* indium gallium zinc oxide (P2/m, No. 10), oxygen–zinc divacancy, Ga and Zn ordered in rows, charge +1, spin 1/2, on the O site with 2 Ga and 2 Zn at a mean 1.99 Å, about C1 symmetry, nucleus: Ga with 4 O at 1.84 to 1.96 Å, 3.84 Å from the atom with the most spin: PBEsol on HSE06 geometries Voronoi atomic spin population ρ -0.001 electrons
* sapphire (aluminum(III) oxide), interstitial Cu, charge +2, spin 1/2, about Ci symmetry, nucleus: Cu with 6 O at 1.93 to 2.06 Å and 2 Al at 2.25 Å, part of the defect and with the most spin: PBEsol on HSE06 geometries Voronoi atomic spin population ρ 0.569 electrons
* tetragonal rutile tin(IV) oxide, N at the O position, charge 0, spin 1/2, about C2v symmetry, nucleus: Sn with 5 O at 2.03 to 2.07 Å and 1 N at 2.10 Å, 2.1 Å from the atom with the most spin: HSE06 Voronoi atomic spin population ρ -0.004 electrons, PAW-sphere s spin population of the atom -0.007 electrons, p contribution to the site's PAW-sphere spin magnetisation -0.008 electrons, N_d↑ − N_d↓ in the atom's PAW sphere 0.002 electrons, atomic f spin population ρ_f (PAW sphere) 0.003 electrons
* rutile TiO2 (P42/mnm), Fe on Ti's site, charge +1, spin 3/2, about C2v symmetry, nucleus: O with 3 Ti at 1.92 to 2.03 Å, 3.54 Å from the atom with the most spin, mean of 2 alike: r²SCAN on HSE06 geometries (remark: this charge is never the stable one; the ground state is unsure) Voronoi atomic spin population ρ 0.006 electrons
* elemental silicon-I, Ge at a substitutional site adjacent to Zn at a substitutional site, charge -1, spin 1/2, about Cs symmetry, nucleus: Ge with 3 Si at 2.38 to 2.39 Å and 1 Zn at 2.55 Å, part of the defect and with the most spin: PBEsol on HSE06 geometries (remark: sensitive to the k-mesh) Voronoi atomic spin population ρ 0.209 electrons
* sinoite (disilicon dinitride oxide), Si vacancy, charge -1, spin 1/2, about C1 symmetry, nucleus: Si with 1 O at 1.63 Å and 3 N at 1.71 to 1.74 Å, 1.71 Å from the atom with the most spin, the higher in isotropic coupling's size of 2 such: r²SCAN on HSE06 geometries (remark: this charge is never the stable one) Voronoi atomic spin population ρ 0.000 electrons
* low quartz (silicon(IV) oxide), C at the Si position adjacent to interstitial Cu, charge 0, spin 1/2, about C2 symmetry, nucleus: Si with 4 O at 1.58 to 1.63 Å, 3.09 Å from the atom with the most spin, mean of 2 alike: HSE06 Voronoi atomic spin population ρ 0.003 electrons, p contribution to the site's PAW-sphere spin magnetisation 0.001 electrons, N_d↑ − N_d↓ in the atom's PAW sphere 0.002 electrons
* monoclinic hafnium(IV) oxide, Mo at the Hf position, charge -1, spin 3/2, about C1 symmetry, nucleus: Hf with 7 O at 2.03 to 2.24 Å, 3.35 Å from the atom with the most spin: r²SCAN on HSE06 geometries Voronoi atomic spin population ρ 0.010 electrons